Computed values

## gaseous HMe-amd⁺, doublet, cation of: N,N'-dimethylacetamidine
ωB97X-D3(BJ) results
max Hirshfeld ρ_spin on one CH3 group: 0.14
Hirshfeld atomic spin population of the N with no bonded H neighbors: 0.67
Hirshfeld atomic spin population of the C with no bonded H neighbors: 0.04
Hirshfeld ρs(NH group): 0.09